1. cubic Li-Tl compound Li$_{3}$Tl (space group Fm$\bar{3}$m), under 1.5 GPa: SOGGA DOS within ~0.2 eV of E$_{F}$ 0.365 states/eV per atom, average Fermi velocity 8.896 10⁵ m/s
2. tetragonal vanadium sulfide (V$_{2}$S) (space group P4/nmm): r2SCAN+D3(BJ) density ρ 5.370 g/cm^3, mean nearest-neighbour (NN) spacing 2.396 Å, lattice parameter along the a axis 3.063 Å, unit cell dimension c 8.829 Å, mean distance d$_{avg}$ of the 9 nearest atoms from the S site 2.684 Å
3. BaIn2TeSe3 (space group C2), -2% biaxial strain in the (100) plane: r2SCAN meta-GGA (remark: without LO-TO splitting) maximum zone-center phonon frequency (no LO-TO splitting) 232 cm^-1
4. zincblende magnesium selenide (space group F$\bar{4}$3m), +2.25% biaxial strain in (111), no Poisson relaxation: DD-r2SCANH computed band-gap energy 4.16 eV [measured: unstrained MgSe (zinc blende, F-43m): band gap 4.05 eV (300 K)]
5. Cd5Zn (space group P-6m2): LAK (remark: doubtful: it relaxed to a cell whose proportions differ from the given one's by over 8%) atomic volume 23.7 Å³/atom
6. monoclinic Ag$_{2}$B$_{2}$SeTe$_{3}$ (space group C2), (001)-plane biaxial strain: +3%: DFT-LDA E(ε) − E(0) 9.699 meV atom⁻¹, mean in-plane stress σ$_{∥}$ (positive = tensile) 2.193 GPa
7. Sr6HfO8 (space group Fm-3m): r2SCAN meta-GGA density ρ 5.314 g/cm^3, mean nearest-neighbour (NN) spacing 2.343 Å, lattice parameter along the a axis 10.13 Å, mean distance d$_{avg}$ of the 6 nearest atoms from the Hf site 2.125 Å
8. tetragonal Sr$_{2}$Au$_{2}$NiO$_{2}$Se$_{2}$ (space group I4/mmm): DFT (PBEsol) (remark: doubtful) maximum spin magnetic moment on a single atom 0.307 μB
9. Mg2PdGa3 (space group Pmm2): HSE06 hybrid DFT (remark: doubtful: the k-mesh, or the interpolation on it, may be too coarse) DOS within ~0.2 eV of E$_{F}$ 0.323 states/eV per atom
10. Mn₂FeMoO₆ (space group #146): DFT (PBEsol) (remark: doubtful) atomic volume 10.0 Å³/atom
11. rhombohedral KHBr$_{2}$ (space group R$\bar{3}$m): HSE06 hybrid DFT atomic volume 37.4 Å³/atom
12. orthorhombic W-Rh compound WRh (space group Pmma), +2.4% biaxial strain in (010), no Poisson relaxation: PET-OMat-S (machine-learned potential) E(ε) − E(0) 33.26 meV atom⁻¹, mean in-plane stress σ$_{∥}$ (positive = tensile) 14.21 GPa
13. trigonal indium aluminum nitride (InAl$_{3}$N$_{4}$) (space group P3m1), under 16 GPa: r2SCAN meta-GGA lowest optical-branch frequency at the BZ center (negative for an imaginary mode) 90.73 cm^-1, directionally averaged lattice thermal conductivity κ$_{L}$ at 300 K 117.0 W/(m K), κ$_{L}$ (⊥ c, 300 K) 156.6 W/(m K), phonon thermal conductivity along the c-axis at 300 K 37.61 W/(m K), average lattice thermal conductivity of the isotopically pure crystal at 300 K 117.6 W/(m K)
14. RbVOBrCl3 (space group P1): HSE06 hybrid DFT Hill shear modulus 2.19 GPa, isotropic Young's modulus in the Voigt–Reuss–Hill (VRH) scheme 5.51 GPa, maximum zone-centre phonon frequency ω$_{max}$ of the modelled cell 1114 cm^-1, enthalpy of mixing ΔH$_{mix}$ from the C2 end members RbVOBr$_{4}$ and RbVOCl$_{4}$ 2.107 meV atom⁻¹, isotropic Poisson ratio (VRH) 0.257, longitudinal sound speed in the polycrystalline material 1.596 km/s
15. tetragonal LaCu$_{2}$BiO$_{2}$S$_{2}$ (space group P4mm): HSE06 hybrid DFT computed direct gap E$_{g}$,dir 1.459 eV, Hill shear modulus 35.67 GPa, isotropic Young's modulus in the Voigt–Reuss–Hill (VRH) scheme 93.88 GPa, C11 172.6 GPa, C12 54.29 GPa, C13 55.83 GPa
16. tetragonal rubidium gallium fluoride (Rb$_{2}$GaF$_{5}$) (space group P4/mmm): PET-MAD-S 1.6 (machine-learned potential) Hill shear modulus 17.37 GPa, isotropic Young's modulus in the Voigt–Reuss–Hill (VRH) scheme 43.54 GPa, C11 49.29 GPa, C12 6.95 GPa, C13 17.53 GPa, C33 103.7 GPa
17. monoclinic scandium indium yttrium nitride (ScInY$_{2}$N$_{4}$) (space group C2/m): TPSS average electron effective mass 0.37 m0
18. trigonal InSbCl$_{6}$ (space group P312): HISS+SOC computed band-gap energy 4.03 eV
19. orthorhombic nickel monosilicide (space group Pmmn), [001], [010] shear strain component = +3.38%: HSE06 hybrid DFT computed band-gap energy 0.00 eV [measured: unstrained NiSi (Pnma): band gap 0 eV (metallic, no gap)]
20. rhombohedral MgCdSeTe (space group R3m), under 3 GPa: r2SCAN meta-GGA (V − V$_{0}$)/V$_{0}$ -5.906 %
21. Sc2BiGaO (space group P4/mmm): RPA@r2SCAN (remark: doubtful: the cell and its end members may not have kept one structure) enthalpy of mixing ΔH$_{mix}$ from the Pm$\bar{3}$m end members Sc$_{3}$GaO and Bi$_{3}$GaO 5.227 meV atom⁻¹
22. Al3GaC2O2 (space group Fmm2), +1.6% uniaxial strain along [010]: HISS computed direct gap E$_{g}$,dir 2.919 eV, E(ε) − E(0) 2.137 meV atom⁻¹, longitudinal stress in uniaxial tension (+) or compression (−) 3.807 GPa
23. Lu2ScBiO6 (space group R3): r2SCAN meta-GGA mean nearest-neighbour (NN) spacing 2.159 Å, lattice parameter along the a axis 5.658 Å, mean distance d$_{avg}$ of the 3 nearest atoms from the Sc site 2.110 Å
24. SrAg5 (space group F-43m): SCAN computed band-gap energy 0.00 eV